Mg₃Lu₄Al (P4/mmm, no. 123) ((001) in-plane biaxial strain of +1.2%) was studied in DFT-PBEsol, where its mean atomic volume equals 24.0 Å3/atom.

Within DFT-r2SCAN, Ta₇Zn₆ (R3̄m, no. 166) is found to have a mean atomic volume of 15.8 Å3/atom.

CdLaPd₂ (R3̄m, no. 166) was studied in DFT-PBEsol, where its mean atomic volume equals 21.3 Å3/atom.

Within r2SCAN+rVV10, MnInSi (Pnma, no. 62) is found to have a mean atomic volume of 14.7 Å3/atom.